Calculated properties

Fe3CoNi2 (space group C2/m) / PBEsol / lowest zone-centre optic mode frequency (negative when imaginary) 161.3 cm-1
trigonal PoPBr (space group P3m1) / vdW-DF-cx / lowest zone-centre optic mode frequency (negative when imaginary) 79.89 cm-1